{"compound": "gas-phase negative ion formation via e⁻ + RuO₂F₂ → RuO₂F + F⁻", "method": "ωB97M-V//ωB97X-D3(BJ)", "remark": "not checked against measurements", "thermodynamic energy threshold E_thr at 0 K [eV]": -0.28}
{"compound": "dissociative electron capture by gaseous ZrF₄(CO) to form the ZrF₄⁻ anion and neutral CO", "method": "PBE0-D3(BJ)//ωB97X-D3(BJ)", "remark": "not checked against measurements", "thermodynamic energy threshold E_thr at 0 K [eV]": -0.28}
{"compound": "gas-phase negative ion formation via e⁻ + MnBr(CO) → Mn(CO) + Br⁻", "method": "CCSD(T)//ωB97X-D3(BJ)", "remark": "not checked against measurements; spin-contaminated; a ligand is only loosely held, with no true bond", "thermodynamic energy threshold E_thr at 0 K [eV]": -0.01}
{"compound": "gas-phase dissociative ionization e⁻ + SnCl3(OiPr) → SnCl2(OiPr)⁺ + Cl + 2 e⁻", "method": "PBE0-D3(BJ)//ωB97X-D3(BJ)", "remark": "not checked against measurements", "thermodynamic energy threshold E_thr at 0 K [eV]": 11.60}
{"compound": "gas-phase dissociative electron attachment e⁻ + GeH2(iPr) → GeH2 + iPr⁻", "method": "PBE0-D3(BJ)//ωB97X-D3(BJ)", "remark": "not checked against measurements", "thermodynamic energy threshold E_thr at 0 K [eV]": 2.30}
{"compound": "dissociative ionization of gaseous Ru(CO)₄ by electron impact to give Ru(CO)₃ + CO⁺ + 2 e⁻", "method": "ωB97M-V//ωB97X-D3(BJ)", "remark": "not checked against measurements", "thermodynamic energy threshold E_thr at 0 K [eV]": 15.83}
{"compound": "gas-phase electron-impact dissociative ionization PtO + e⁻ → Pt⁺ + O + 2e⁻", "method": "ωB97M-V//ωB97X-D3(BJ)", "remark": "not checked against measurements; unsure, as CCSD(T) disagrees; includes a large, rough spin-orbit shift", "thermodynamic energy threshold E_thr at 0 K [eV]": 12.33}
{"compound": "gas-phase dissociative electron attachment e⁻ + AlH2(NEtMe) → AlH2⁻ + NEtMe", "method": "ωB97M-V//ωB97X-D3(BJ)", "remark": "not checked against measurements", "thermodynamic energy threshold E_thr at 0 K [eV]": 2.96}